Calculated properties

Q: What does DFT-r2SCAN give for V3SiC (#63)?
A: The density is 5.59 g/cm³, the energy above competing phases is 26 meV/atom, the cohesive energy is 5.89 eV/atom and the states at Fermi level is 0.58 per eV per atom.

Task: estimate the DFT-r2SCAN result for intermetallic MgNi4Ga3 (#229).
Answer: density 7.97 g/cm³, energy above competing phases 35 meV/atom, cohesive energy 3.95 eV/atom and states at Fermi level 0.47 per eV per atom

Q: What does DFT-r2SCAN give for Cd4OS3 (#31)?
A: The density is 5.13 g/cm³, the energy above competing phases is 37 meV/atom and the cohesive energy is 2.88 eV/atom.

Q: What does DFT-r2SCAN give for intermetallic TcCoIn (#107)?
A: The density is 10.16 g/cm³, the energy above competing phases is 251 meV/atom, the cohesive energy is 4.26 eV/atom and the states at Fermi level is 0.48 per eV per atom.

Task: estimate the DFT-r2SCAN result for SrCd4Sn2 (Cmmm).
Answer: density 6.99 g/cm³, energy above competing phases 35 meV/atom, cohesive energy 2.05 eV/atom and states at Fermi level 0.25 per eV per atom

Q: What does DFT-r2SCAN give for La4SnSb2 (I-42d)?
A: The density is 6.53 g/cm³, the energy above competing phases is 5 meV/atom, the cohesive energy is 4.64 eV/atom and the states at Fermi level is 1.02 per eV per atom.

Task: estimate the DFT-r2SCAN result for ordered AgIn0.5Ga0.5Se2 (#82).
Answer: density 5.62 g/cm³, energy above competing phases 1 meV/atom and cohesive energy 3.17 eV/atom

Q: What does DFT-r2SCAN give for the titanium carbide Ti3C2 (#164) (without spin polarization)?
A: The density is 4.61 g/cm³, the cohesive energy is 6.70 eV/atom and the states at Fermi level is 0.589 per eV per atom.